First-principles data

With DFT (r2SCAN), we obtain for Sc$_2$SnSb (R-3m, no. 166) a width of the hyperbolic energy window of 0.01 eV, a CIELAB chroma of 4, a perceptual lightness L* of 72.8, an a* (+ red, − green) of -4, a CIE b* of 0.0 and a minimum plasma frequency over polarization directions of 2.36 eV.
With DFT (r2SCAN), we obtain for PbCr$_4$S$_8$ (F-43m, no. 216) an E$_f$ of -0.84 eV atom⁻¹.
With DFT (r2SCAN), we obtain for Sc2GeO5 (C2/c) a static dielectric constant ε$_0$ of 17.6.
With DFT (r2SCAN), we obtain for BaCd(CO$_3$)$_2$ (R-3, no. 148) a bulk modulus B of 73 GPa.
With hybrid DFT (HSE06), we obtain for Y$_3$GaTe$_2$ (Immm, no. 71) a magnetic moment of 0.00 Bohr magnetons per atom.
With DFT (r2SCAN), we obtain for the (120) surface plane of NiPdSi$_2$ (Pmc2$_1$, no. 26) (ISPIN = 1) a surface energy per unit area of 1.53 J m⁻².
Calculations on MgZnPtO$_4$ (P4$_1$22, no. 91) with DFT (r2SCAN) yield a r2SCAN electronic dielectric constant of 4.97.
Calculations on Zr$_2$GeTe (P6$_3$/mmc, no. 194) (spin-orbit: if heavy) with the Boltzmann equation for a metal (on r²SCAN's electron-phonon coupling, with PBEsol's spin-orbit correction) yield a r2SCAN electron-phonon resistivity at 300 K, SOC-corrected where applicable of 33.30 uOhm cm, a smallest principal value of the phonon-limited resistivity tensor at 300 K of 30.09 uOhm cm, a resistivity anisotropy ρ$_{max}$/ρ$_{min}$ of 1.41, a conduction-electron mean free path at 300 K calculated with r2SCAN plus any correction for spin-orbit interaction of 13.0 nm, a r2SCAN Drude scattering time τ of electrons at 300 K, including any SOC correction of 26.1 fs and a r2SCAN resistivity of a square wire of width 8 nm at 300 K, including any spin-orbit correction of 66.6 uOhm cm.
With r²SCAN+U, with HSE06's ε∞, we obtain for TiV$_3$O$_9$ (C2/m, no. 12) a maximum zone-center phonon frequency with LO-TO splitting of 1087 1/cm and a Δn(0) of 0.787.
With hybrid DFT (HSE06), we obtain for normal spinel magnesium thioindate a calculated lowest direct bandgap of 2.75 eV.
With G0W0 with the Bethe-Salpeter equation (from r²SCAN), we obtain for LiBS$_3$ (Pnma, no. 62) (remark: estimated for the indirect exciton, with the direct one at 2.71 eV) a calculated G0W0+BSE optical gap of 2.51 eV.
Calculations on PbSi3Te4 (Pm-3m) with r²SCAN+rVV10 yield an E$_f$ of 0.18 eV atom⁻¹.